Simulation summary

r²SCAN on HSE06 geometries gives a Ta interstitial in silicon (Si) (charge +2, spin 3/2, about Td symmetry, nucleus: Ta with 10 Si at 2.49 to 2.79 Å, part of the defect and with the most spin) (remark: sensitive to the k-mesh) a local spin population from Voronoi analysis of 0.955 electrons. DFT-HSE06 gives a H interstitial complexed with a Si atom occupying a Hf lattice site in monoclinic hafnium oxide (charge 0, spin 1/2, about C1 symmetry, nucleus: Hf with 7 O at 2.04 to 2.24 Å, 3.37 Å from the atom with the most spin) (remark: this charge is never the stable one) a local spin population from Voronoi analysis of 0.006 electrons and an integrated d spin density inside the atomic PAW sphere of 0.006 electrons. PBEsol on HSE06 geometries gives Fe on Si's site in 4H-SiC (space group P63mc) (4H polytype, charge -1, spin 5/2, on the hexagonal site of Si, about C3v symmetry, nucleus: Si with 4 C at 1.85 to 1.90 Å, 3.08 Å from the atom with the most spin, mean of 3 alike) a local spin population from Voronoi analysis of 0.027 electrons. DD-PBE0 on HSE06 geometries predicts that a Si antisite on the N site in beta-silicon nitride (charge 0, spin 1/2, on the N site with 3 Si at a mean 1.73 Å, about C3h symmetry, nucleus: Si with 3 Si at 2.12 Å, part of the defect and with the most spin) (remark: this charge is never the stable one) has a local spin population from Voronoi analysis of 0.565 electrons. DFT-HSE06 predicts that a N atom occupying an O lattice site complexed with a Mg atom occupying a Si lattice site in alpha-quartz silica (space group P3221, trigonal) (charge +2, spin 1/2, about C1 symmetry, nucleus: Si with 4 O at 1.59 to 1.70 Å, 2.71 Å from the atom with the most spin) has a local spin population from Voronoi analysis of 0.005 electrons, a site-projected net spin of s character (PAW sphere) of 0.002 electrons, a p contribution to the site's PAW-sphere spin magnetisation of 0.003 electrons and an integrated d spin density inside the atomic PAW sphere of 0.001 electrons.